Computed values

compound	symmetry	system	method	remark	result
alpha-alumina	R-3c	Bi atom occupying an Al lattice site, charge +1, spin 1/2, about C3 symmetry, nucleus: O with 4 Al at 1.83 to 2.00 Å, 4.2 Å from the atom with the most spin, mean of 3 alike	r2SCAN on HSE06 geometries	-	net unpaired spin inside the atomic Voronoi polyhedron 0.013 electrons
RuSi	Pm-3m	under a constant hydrostatic pressure of 4 GPa, in tension along [111], other stresses relaxed, stress and strain counted from the hydrostatic state	r²SCAN	past the first instability in r2SCAN	lateral strain in the [1-10] direction at 10% elongation -2.9 %; lateral strain in the [1-10] direction at 12.5% elongation -3.5 %; lateral strain in the [1-10] direction at 15% elongation -4.0 %; lateral strain in the [1-10] direction at 17.5% elongation -4.6 %; lateral strain in the [1-10] direction at 20% elongation -5.2 %; lateral strain in the [1-10] direction at 22.5% elongation -5.7 %
α-cristobalite SiO2(101) surface with 4.9 single silanol groups per nm²	-	band of the Si-O stretch of OH bonded to Si (mixed with the motion of the slab's own bonds; one mode per cell) at the reacting site after the step O-MoCl3(OH)* + H2O → O-MoCl2(OH)2* + HCl (earlier: MoCl5 binds at O-H and loses Cl as HCl, then H2O replaces the grafted group's Cl with OH, releasing HCl), computational cell 1.6 nm² in area	PBEsol	not checked against measurements; the product may have lower forms	absolute IR intensity A per cell (E-field perpendicular to the surface) 28 km/mol
diffusion of chlorine atoms along the Σ9 coincidence-site-lattice symmetric tilt boundary (114)[1-10] in fcc copper	-	-	PBEsol	the same calculation in r2SCAN missed its lab check	activation energy Q for diffusion parallel to [1-10], incl. any defect formation 1.17 eV; activation energy Q for diffusion parallel to [22-1], incl. any defect formation 1.53 eV
Sb_4 on O-terminated TiN(111), O filling every site of the next N layer	-	prior to any reaction with the substrate	RPBE	the same calculation in r2SCAN+rVV10 missed its lab check; an idealized termination; the flat form isn't level	heaped or upright form energy, taken relative to the flat-lying form -1.56 eV
W(110), with half a layer of O in threefold hollows (2×1)	-	Ti atom (in Cl3Ti; bonded to 3 Cl, and to 2 O of the surface) of the adsorbed product of the step TiCl4 → TiCl3* + Cl*, coverage 0.88 per nm²	r2SCAN ΔSCF on r2SCAN+rVV10 geometries	not checked against measurements; the product may have lower forms; less sure for a transition metal in a compound	XPS chemical shift of Ti 2p3/2 vs. Ti bonded to 4 Cl in TiCl4(g) (adsorbate-free surface work function added) -4.31 eV; initial-state Ti 2p3/2 binding energy shift (vs. Ti bound to 4 Cl in gaseous TiCl4, work function of the adsorbate-free surface added) -0.57 eV; final-state (FS) term of the Ti 2p3/2 CLS (ref. Ti bound to 4 Cl in TiCl4 gas, adsorbate-free surface WF added) -3.74 eV
OH-covered monoclinic HfO2(-111) (2.3 terminal OH nm⁻², 2.3 bridging OH nm⁻²)	-	band of the antisymmetric stretch of H bonded to Hf and Si (the lower in wavenumber of 2 such; one mode per cell) at the reacting site after the step O-H* + SiH3(NSi2H6) → O-SiH3* + disilazane, computational cell 1.3 nm² in area	rev-vdW-DF2	not checked against measurements; the product may have lower forms	absolute IR intensity A per cell (E-field perpendicular to the surface) 82 km/mol
gas-phase formation of Mo(CH2CHCH2)3Cl and SiH2ClCH2CHCH2 from Mo(CH2CHCH2)4 and SiH2Cl2 via ligand exchange	-	-	transition-state theory with Eckart tunneling on r2SCAN-D4//ωB97X-D3(BJ)	not checked against measurements; part of the path wasn't followed, so the barrier may be higher	log10 k_HPL at 100 °C (k in cm³/molecule/s) -30.7; log10 k_HPL at 200 °C (k in cm³/molecule/s) -27.3; log10 k_HPL at 300 °C (k in cm³/molecule/s) -25.0; log10 k_HPL at 400 °C (k in cm³/molecule/s) -23.4
interstitial H defect in the near-interface region of an amorphous Al2O3/monolayer WSe2 stack	-	interface 2, 0.4 Å deep in monolayer WSe2, binds 1 O when in charge state +1 and 2 Al when in charge state -1	HSE06+D3(BJ)	one site in one model; shallow levels aren't counted; its depth differs with its charge	energetically favoured charge state with the Fermi level at the valence-band maximum of single-layer WSe2 1 e; stable defect charge at EC − EF = 0 in 1L WSe2 -1 e
clean (10-10) facet of AlN	-	etch step *Al + *NH2 + HBr(g) → *Al-Br + NH3(g) (HBr turning NH2 into NH3; once the site has reacted with 2 HBr), simulation box with 0.93 nm² in-plane area	RPBE//r2SCAN+rVV10	not checked against measurements	initial-state adsorption energy Ead (negative for binding) -0.35 eV; reaction energy from separated reactants to separated products 0.85 eV
gaseous RhH(PF3)4	-	name: hydridotetrakis(trifluorophosphine)rhodium	G0W0@ωB97X-D3(BJ)//ωB97X-D3(BJ)	not checked against measurements	electron binding energy of occupied level 7, numbered downward from the highest with degenerate levels taken together 16.0 eV; electron binding energy of occupied level 8, numbered downward from the highest with degenerate levels taken together 16.4 eV; electron binding energy of occupied level 9, numbered downward from the highest with degenerate levels taken together 16.9 eV; electron binding energy of occupied level 10, numbered downward from the highest with degenerate levels taken together 17.6 eV; electron binding energy of occupied level 11, numbered downward from the highest with degenerate levels taken together 18.0 eV; electron binding energy of occupied level 12, numbered downward from the highest with degenerate levels taken together 18.8 eV
V_O near the orthorhombic HfO2(100)/amorphous Al2O3 interface	-	site 5.9 Å deep in the orthorhombic HfO2 layer from interface 1, bound to 3 Hf atoms	r²SCAN	one site in one model; the same calculation in HSE06 missed its lab check	CTL (0/-2) relative to the o-HfO2 VBM 4.39 eV